First-principles data

| Crystal | Space group | System | Functional | Formation energy [eV] |
|---|---|---|---|---|
| Gd$_3$CuO$_6$ | P$\bar{1}$, no. 2 | neutral vacancy on the copper sublattice (V$_\text{Cu}$), Cu-rich limit | r2SCAN | 4.45 |